Computed values

We ran r2SCAN+rVV10 on triclinic C22H24O16Sm2 (P-1, No. 2) and found that its C44 is 19.3 GPa, its C55 is 4.5 GPa, its C66 is 6.4 GPa, its C14 is 0.2 GPa, its C15 is -1.1 GPa and its C16 is -3.1 GPa.
When monoclinic CsLiCeS3 (P21/m, No. 11) is calculated with r2SCAN+rVV10, the C11 is 32.1 GPa, the C12 is 19.4 GPa, the C13 is 20.6 GPa, the C22 is 73.3 GPa, the C23 is 16.1 GPa and the C33 is 54.1 GPa.
When orthorhombic Ni3Si (Pmmn, No. 59) is calculated with DFT (r2SCAN), the C11 is 402 GPa, the C12 is 153 GPa, the C13 is 170 GPa, the C22 is 370 GPa, the C23 is 195 GPa and the C33 is 349 GPa.
We ran DFT (r2SCAN) on Ba3Bi2O6 (P-1) and found that its C44 is 27.7 GPa, its C55 is 23.0 GPa, its C66 is 22.1 GPa, its C14 is 8.2 GPa, its C15 is 2.7 GPa and its C16 is 4.5 GPa.
When triclinic In4Ga2Bi3 (P-1, No. 2) is calculated with r2SCAN+rVV10, the C44 is 14.3 GPa, the C55 is 2.4 GPa, the C66 is 7.8 GPa, the C14 is 8.1 GPa, the C15 is 0.6 GPa and the C16 is -0.2 GPa.
When triclinic CoTi3V2(PO4)6 (P1, No. 1) is calculated with r2SCAN+U, the C24 is -0.9 GPa, the C25 is -4.8 GPa, the C26 is -6.3 GPa, the C34 is -2.9 GPa, the C35 is -2.9 GPa and the C36 is -7.8 GPa.
We ran DFT (r2SCAN) on monoclinic Zr3Zn4Ga2 (C2/m, No. 12) and found that its C46 is 4.3 GPa.
We ran DFT (r2SCAN) on Ba2Ag (C2/m) and found that its C44 is 8.4 GPa, its C55 is 6.9 GPa, its C66 is 7.3 GPa, its C15 is -0.5 GPa, its C25 is 0.5 GPa and its C35 is 2.4 GPa.
We ran DFT (r2SCAN) on triclinic Zr3(AsO4)4(O2)2 (P-1, No. 2) and found that its C44 is 23.1 GPa, its C55 is 17.8 GPa, its C66 is 28.6 GPa, its C14 is -10.1 GPa, its C15 is -7.1 GPa and its C16 is 16.2 GPa.
We ran DFT (r2SCAN) on hexagonal Zr4SbAs2P (P-6m2, No. 187) and found that its C11 is 181 GPa, its C12 is 81.9 GPa, its C13 is 93.7 GPa, its C33 is 208 GPa and its C44 is 111 GPa.
When tetragonal FrSrAs (P4/nmm, No. 129) is calculated with r2SCAN+rVV10, the C11 is 38.4 GPa, the C12 is 7.9 GPa, the C13 is 13.9 GPa, the C33 is 34.1 GPa, the C44 is 4.5 GPa and the C66 is 17.1 GPa.
We ran r2SCAN+U on Sr2CoIrO6 (P-1) and found that its C24 is -7.1 GPa, its C25 is -13.0 GPa, its C26 is 19.5 GPa, its C34 is 4.5 GPa, its C35 is 0.2 GPa and its C36 is -7.3 GPa.
When tetragonal YbFe2Ge2 (I4/mmm, No. 139) is calculated with DFT (r2SCAN), the C11 is 118 GPa, the C12 is 70.7 GPa, the C13 is 72.8 GPa, the C33 is 183 GPa, the C44 is 52.2 GPa and the C66 is 69.1 GPa.
When orthorhombic Sr4GaAl3 (Pmm2, No. 25) is calculated with DFT (r2SCAN), the C44 is 20.2 GPa, the C55 is 13.0 GPa and the C66 is 25.9 GPa.
We ran DFT (r2SCAN) on half-Heusler TiFeSb and found that its C11 is 183 GPa, its C12 is 61.1 GPa and its C44 is 67.5 GPa.
We ran DFT (r2SCAN) on tetragonal Sr3CaMg2 (P4/mmm, No. 123) and found that its C11 is 26.5 GPa, its C12 is 12.6 GPa, its C13 is 14.8 GPa, its C33 is 22.9 GPa, its C44 is 17.5 GPa and its C66 is 15.3 GPa.
When monoclinic Y2Fe2Ge2C (C2/m, No. 12) is calculated with DFT (r2SCAN), the C11 is 197 GPa, the C12 is 38.7 GPa, the C13 is 58.3 GPa, the C22 is 200 GPa, the C23 is 105 GPa and the C33 is 143 GPa.
When monoclinic Ba4PtAu2 (C2/m, No. 12) is calculated with DFT (r2SCAN), the C44 is 12.7 GPa, the C55 is 11.7 GPa, the C66 is 6.7 GPa, the C15 is -1.9 GPa, the C25 is 2.9 GPa and the C35 is 4.2 GPa.
When Mg2NiO3 (P-3m1) is calculated with r2SCAN+U, the C11 is 354 GPa, the C12 is 98.6 GPa, the C13 is 93.6 GPa, the C33 is 352 GPa, the C44 is 122 GPa and the C14 is -8.4 GPa.
We ran DFT (r2SCAN) on orthorhombic ZrTaC (Pmmn, No. 59) and found that its C11 is 362 GPa, its C12 is 104 GPa, its C13 is 86.3 GPa, its C22 is 463 GPa, its C23 is 115 GPa and its C33 is 222 GPa.
We ran DFT (r2SCAN) on orthorhombic TaNbNi6 (Pmm2, No. 25) and found that its C11 is 395 GPa, its C12 is 140 GPa, its C13 is 170 GPa, its C22 is 408 GPa, its C23 is 168 GPa and its C33 is 378 GPa.
When trigonal K2PbF6 (P-3m1, No. 164) is calculated with DFT (r2SCAN), the C11 is 55.1 GPa, the C12 is 21.5 GPa, the C13 is 20.2 GPa, the C33 is 42.1 GPa, the C44 is 14.3 GPa and the C14 is -1.4 GPa.
When Pt5Ge (C2/m) is calculated with DFT (r2SCAN), the C11 is 339 GPa, the C12 is 199 GPa, the C13 is 195 GPa, the C22 is 296 GPa, the C23 is 223 GPa and the C33 is 267 GPa.
We ran DFT (r2SCAN) on CaMg2ZnF8 (Cmmm) and found that its C44 is 26.5 GPa, its C55 is 52.6 GPa and its C66 is 15.8 GPa.
We ran DFT (r2SCAN) on monoclinic Zr2CoSi2 (C2/m, No. 12) and found that its C11 is 297 GPa, its C12 is 120 GPa, its C13 is 75.4 GPa, its C22 is 265 GPa, its C23 is 89.2 GPa and its C33 is 312 GPa.
We ran DFT (r2SCAN) on fluorite-type RaF2 and found that its C11 is 82.5 GPa, its C12 is 42.0 GPa and its C44 is 23.6 GPa.
We ran DFT (r2SCAN) on Nb3CP (Cmcm) and found that its C11 is 375 GPa, its C12 is 162 GPa, its C13 is 177 GPa, its C22 is 313 GPa, its C23 is 172 GPa and its C33 is 432 GPa.
When ZnTa2(P2O7)3 (P21/c) is calculated with DFT (r2SCAN), the C44 is 38.5 GPa, the C55 is 45.1 GPa, the C66 is 49.2 GPa, the C15 is 23.8 GPa, the C25 is 8.6 GPa and the C35 is 23.7 GPa.
We ran DFT (r2SCAN) on tetragonal Ce4ThO10 (I4/m, No. 87) and found that its C16 is 33.2 GPa.
When orthorhombic Ba2SnGe2 (Cmmm, No. 65) is calculated with DFT (r2SCAN), the C44 is 25.5 GPa, the C55 is 36.0 GPa and the C66 is 23.3 GPa.
When tetragonal MgAl4 (I4/m, No. 87) is calculated with DFT (r2SCAN), the C11 is 117 GPa, the C12 is 50.0 GPa, the C13 is 62.5 GPa, the C33 is 110 GPa, the C44 is 45.0 GPa and the C66 is 36.9 GPa.
We ran DFT (r2SCAN) on triclinic Zn3Ga12Al (P-1, No. 2) and found that its C45 is 6.1 GPa, its C46 is 7.2 GPa and its C56 is -0.5 GPa.